Computed values

Formula; Symmetry; Theory; Volume [Å³/atom]
Pb2Hg2SSe3; P3m1; GGA-PBEsol; 32.2